DFT results

formula  symmetry  case  theory  remark  result
thermal ALD of Ir on Ir(211) from Ir(CH2CHCHCH2)Cp, then NH3  -  doses: 10 Pa for 2 s then 100 Pa for 10 s, with 5 s purges  a mean-field microkinetic model on rev-vdW-DF2 (worse than guessing on published processes)  this model missed its lab check; every site acts as a step edge in the model; the precursor already loosens a ligand as it lands; the model has no sink for the precursor's carbon, so any that stays limits growth; no growth of Ir, with solid C favoured; that may be false, as this functional puts deposition too far uphill; not yet steady; a gap in growth may be false, as a full layer can jam in the model  net growth per cycle of iridium at a deposition temperature of 300 °C 0.00 atoms/nm²
first intermediate in the aqueous cleavage of the Si-N bond of SiH-NH at a corner of the cage Si4(NH)6, whose other corners bear H (a cluster model of silicon nitride) by F⁻  -  3 further explicit waters, etchant at 1 mol/L, associative path; at this point: adduct  ωB97M-V/SMD//B3LYP-D4  -  bond order (Wiberg) of the Si–N linkage to the departing fragment 0.69; q<sub>IAO</sub>(central Si) 1.48 e; partial charge on the leaving nitrogen from intrinsic atomic orbital analysis -1.16 e; Si-F WBO (newly formed bond) 0.39
a-HfO<sub>2</sub> with a surface OH coverage of 6.7 per nm²  -  reaction O-H* + HfCl4 → O-HfCl3* + HCl at a full inhibitor layer of butanethiol (bound by BuSH + OH* → C4H9S* + H2O; 3.3 per nm²), less one molecule per cell,, 1.19 nm² periodic slab model  ωB97M-V//r2SCAN+rVV10  not checked against measurements; an unconfirmed saddle; one patch of a glass that a learned potential made  ΔE<sub>TS</sub> (vs. separated reactants) -0.89 eV; transition-state energy relative to the adsorbed state 0.90 eV; ΔE<sub>TS</sub>, inhibited minus uninhibited surface, each at its best site 0.71 eV
low-density amorphous InGaZnO<sub>4</sub> (5.24 g/cm³)  -  In atom (neighbours O at 2.08, 2.10, 2.14, 2.20, 2.46 and 2.61 Å; nearest metal Ga at 3.03 Å; 4.34 Å from the defect) at an O vacancy (charge +1; the missing O was bonded to 2 In and 1 Zn; nearest metals Zn at 1.9 Å, In at 2.3 Å, In at 2.5 Å, Ga at 3.1 Å and Ga at 3.8 Å)  r²SCAN  not checked against measurements; a learned potential made the glass; this method's Ga and In couplings were 30 to 70% too small in two measured radicals; the isotropic part lacks core polarization; this form is never the stable one in HSE06  isotropic hyperfine constant A<sub>iso</sub> of ¹¹⁵In 157 MHz; principal value of A(¹¹⁵In) with the smallest magnitude 153 MHz; ¹¹⁵In hyperfine coupling tensor principal component (intermediate in magnitude) 154 MHz; ¹¹⁵In hyperfine coupling tensor principal component (largest in magnitude) 165 MHz
an O vacancy near the interface of amorphous Al2O3 on amorphous In3GaZn2O8  -  1.4 Å into the amorphous Al2O3 from interface 2, total charge +2, reaction: H in the O vacancy + H on a nearby anion → the vacancy + H2  HSE06  one path at one site in one model; the products have a lower arrangement; not checked against measurements  activation energy for the reverse reaction, E<sub>a</sub>,r 0.48 eV
bare monoclinic ZrO2(-111)  -  ordered monolayer of the thiol C18H38S (R-SH → RS* + H*, R = octadecyl, H* on a surface anion)  BEEF-vdW on rev-vdW-DF2 geometries  this kind of calculation missed its lab check; at one density or more, protons moved, so the layer isn't quite the equation's product  energetically most favourable coverage on a per-molecule basis, of 2.25 and 4.51 2.25 molecules/nm²
reaction CO* → C* + O* on Al-terminated Al<sub>3</sub>Ta(110)  -  -  harmonic transition-state theory on r2SCAN+rVV10//rev-vdW-DF2  the same calculation in rev-vdW-DF2 missed its lab check on barriers  lg(k<sub>fwd</sub>/s⁻¹) at 200 °C 3.4; lg(k<sub>fwd</sub>/s⁻¹) at 300 °C 4.9; lg(k<sub>fwd</sub>/s⁻¹) at 400 °C 5.9; log10 of the reverse rate constant in s⁻¹ at 300 °C, per site at unit coverages -1.8; base-10 logarithm of the reactive sticking coefficient at 300 °C -3.2
gaseous GaH(NEtMe)  -  name: (ethylmethylamido)hydridogallium  ωB97M-V//ωB97X-D3(BJ)  -  gallium 4p content of the orbital vacated by vertical electron removal 43 %; gallium 4s content of the orbital vacated by vertical electron removal 26 %; hydrogen 1s content of the orbital vacated by vertical electron removal 15 %; nitrogen 2p content of the orbital vacated by vertical electron removal 5 %; contribution from outside the free atoms' occupied shells to the orbital emptied by vertical ionisation 7 %; RMS radius of the orbital vacated by vertical ionization 1.8 Å
calcium- and germanium-codoped wurtzite AlN, with 8.33% and 8.33% of cation sites occupied, respectively  -  fully relaxed, single Al<sub>40</sub>Ca<sub>4</sub>Ge<sub>4</sub>N<sub>48</sub> SQS  r²SCAN  the same calculation in r2SCAN+rVV10 missed its lab check  thickness-mode electromechanical coupling coefficient kt² 6.2 %
gas-phase ion-pair dissociation e⁻ + GaH<sub>3</sub>(C<sub>2</sub>H<sub>4</sub>) → GaH<sub>2</sub>(C<sub>2</sub>H<sub>4</sub>)⁺ + H⁻ + e⁻  -  -  ωB97M-V//ωB97X-D3(BJ)  not checked against measurements  thermodynamic energy threshold E<sub>thr</sub> at 0 K 8.73 eV
Mo_4 cluster on the clean Ti-terminated TiN(111) surface  -  unreacted adsorbed state  r2SCAN+rVV10  this method missed its lab check; the program warned about an electronic state; the slab's magnetism may be an artefact  energy of the heaped or upright form less the flat-lying form 1.35 eV
gaseous Rh(NMe2)2  -  name: bis(dimethylamido)rhodium  B2GP-PLYP-D3(BJ)//ωB97X-D3(BJ)  -  electronic energy difference E(quartet) − E(doublet) 0.63 eV
gaseous SiFClBr2  -  name: dibromochlorofluorosilane  ωB97M-V//ωB97X-D3(BJ)  -  Br(4p) character of the attached electron's orbital at the anion's equilibrium geometry 40 %; Si(3s) character of the attached electron's orbital at the anion's equilibrium geometry 30 %; Si(3p) character of the attached electron's orbital at the anion's equilibrium geometry 18 %; Cl(3p) character of the attached electron's orbital at the anion's equilibrium geometry 5 %; weight of the relaxed anion's excess-electron orbital outside the span of the occupied free-atom shells 5 %; excess-electron orbital RMS radius (optimised anion) 2.3 Å
amorphous SiBCN with 8% H (modelled as Si28B24N54C8H10)  -  one HF molecule, at one cell's bottleneck, centred 2.46 Å from the nearest atom of the undisturbed glass, closest contact H to C 1.97 Å  transition-state theory on r2SCAN+rVV10  not checked against measurements; the glass is a bond-switching model; may hold only below about 10^-2 Pa; for the intact gas, which may also react with the glass; the gas reacts beyond the saddle; uncertain by an order of magnitude or more; a real film may be far more permeable  log10 permeability coefficient (mol m⁻¹ s⁻¹ Pa⁻¹) for that cell at 25 °C, dilute gas -13.2
amorphous oxide of In and Ga in the atomic ratio 1:5  -  Ga atom (bonded to 4 O at 1.85 to 1.87 Å), pristine structure from quench run 1  LAK on r2SCAN geometries  such values missed their lab check; a learned potential made the glass  C_Q(⁷¹Ga) -12.4 MHz
beta-Ga<sub>2</sub>O<sub>3</sub>  C2/m, #12  germanium–vacancy defect pair (Ge<sub>Ga</sub>–Vac<sub>Ga</sub>), charge -1, spin 1/2, on the Ga site with 4 O at a mean 1.84 Å and the Ga site with 4 O at a mean 1.84 Å, about Cs symmetry, nucleus: Ge with 6 O at 1.84 to 1.95 Å, part of the defect, 3.82 Å from the atom with the most spin  r2SCAN on HSE06 geometries  this charge is never the stable one  ⁷³Ge quadrupolar coupling constant 39.8 MHz; Voronoi spin population of the atom -0.001 electrons